DFT results

At the r2SCAN+rVV10 level, a single Mn atom adsorbed at the B step edge (triangular microfacet) of Mg(0001) shows a distance to the nearest Mg atom (at the step's foot) of 2.82 Å and a magnitude of its Hirshfeld spin moment (at the step's foot) of 4.82 μB.